First-principles data

At the r²SCAN ΔSCF on r²SCAN+rVV10 geometries level, a surface O atom (bonded to 3 Al, and to Hf of the adsorbate; 1.2 Å below the adsorbate-free surface's top heavy atom) beside intact adsorbed HfCl4 on hydroxylated α-Al2O3(1-102), with 4.1 terminal OH and 4.1 bridging OH per nm² (coverage 0.82 per nm²) (remark: its lab check passed, but had no case like this; a bond of the surface opens) shows an O 1s binding energy (referenced to the vacuum level of the adsorbate-free surface, calibrated to one measured line) of 535.59 eV, an O 1s relative binding energy (substrate line set to zero) of -0.23 eV, an initial-state contribution to the substrate-referenced oxygen 1s binding-energy shift of 0.16 eV and an O 1s XPS shift due to final-state effects, measured from the substrate's own peak of -0.39 eV.